DFT results

Crystal & Case & Method & Remark & Result \\
\hline
the gas-phase protolysis Ga(CH3)3 + CH3CH2OH → Ga(CH3CH2O)(CH3)2 + CH4 & - & ωB97X-D3(BJ) & - & entropy of reaction at 298 K and 1 bar -22.1 J/(mol K); vibrational zero-point term in Δ$_r$H 0.2 kJ/mol \\
gas-phase reaction Hf(CH3O)(MeCp)2(CH3) + cyclo[CH2SiH2CH2SiH2] → Hf(CH2SiH2CH2SiH2(cyclo[CHCHCHCHC(CH3)]))(CH3O)(MeCp)(CH3) & second reactant: a molecular model of a carbosilane ring of two Si; surface modeled: a low-k organosilicate & ωB97X-D3(BJ) & - & entropy of reaction at 298 K and 1 bar -150.3 J/(mol K); vibrational zero-point term in Δ$_r$H -1.3 kJ/mol \\
HfI$_4$ + SiF$_2$ → Hf(SiF$_2$I)I$_3$ (insertion, gas phase) & - & ωB97X-D3(BJ) & the bond is only partly broken in the product & entropy of reaction at 298 K and 1 bar -150.2 J/(mol K); vibrational zero-point term in Δ$_r$H 5.4 kJ/mol \\
gas-phase reaction [Ca(NH2)2]2 → 2 Ca(NH2)2 & - & PBE0-D3(BJ) & not checked against measurements & reaction entropy at 298 K and 1 bar 188 J/(mol K) \\
SiBr$_4$ + CH$_3$SH → SiBr$_3$SCH$_3$ + HBr (gas-phase protonolysis) & - & ωB97X-D3(BJ) & - & entropy of reaction at 298 K and 1 bar -2.6 J/(mol K); vibrational zero-point term in Δ$_r$H -3.8 kJ/mol \\
the gas-phase reaction Mo(MeCp)(CO)(NO) + SiH3NHSiH3 → MoH(N(SiH3)2)(MeCp)(CO)(NO) & second reactant: a molecular model of an imide bridge; surface modeled: silicon nitride & ωB97X-D3(BJ) & the path may end in a higher isomer of the product & entropy of reaction at 298 K and 1 bar -200.2 J/(mol K); vibrational zero-point term in Δ$_r$H 0.3 kJ/mol \\
Hf(OH)F$_3$ + H$_2$O → Hf(OH)$_2$F$_2$ + HF (gas-phase protonolysis) & - & ωB97X-D3(BJ) & - & entropy of reaction at 298 K and 1 bar 3.3 J/(mol K); vibrational zero-point term in Δ$_r$H -4.5 kJ/mol \\
GeH$_4$ + CH$_3$SH → GeH$_3$SCH$_3$ + H$_2$ (gas-phase protonolysis) & - & ωB97X-D3(BJ) & - & entropy of reaction at 298 K and 1 bar -17.3 J/(mol K); vibrational zero-point term in Δ$_r$H -9.2 kJ/mol \\
ligand-exchange pathway from ZrH$_2$Cl$_2$ + BH$_3$ to ZrH$_3$Cl + BH$_2$Cl in the gas phase & - & ωB97X-D3(BJ) & - & entropy of reaction at 298 K and 1 bar 8.9 J/(mol K); vibrational zero-point term in Δ$_r$H -2.5 kJ/mol \\
Ti(CH$_3$O)$_2$I$_2$ + CH$_3$OH → Ti(CH$_3$O)$_3$I + HI (gas-phase protonolysis) & - & ωB97X-D3(BJ) & - & entropy of reaction at 298 K and 1 bar -17.5 J/(mol K); vibrational zero-point term in Δ$_r$H -13.1 kJ/mol \\
reaction of Sn(CH$_3$)$_4$ with Si$_2$H$_6$ to form Sn(SiH$_3$)(CH$_3$)$_3$ and SiH$_3$CH$_3$ in the gas phase & - & ωB97X-D3(BJ) & - & entropy of reaction at 298 K and 1 bar 10.9 J/(mol K); vibrational zero-point term in Δ$_r$H 2.5 kJ/mol \\
the gas-phase abstraction MoO2(acac)2 + OH → MoO2(CH3C(O)CHC(CH2)O)(acac) + H2O & acac: acetylacetonate & ωB97X-D3(BJ) & - & entropy of reaction at 298 K and 1 bar 11.2 J/(mol K); vibrational zero-point term in Δ$_r$H -1.7 kJ/mol \\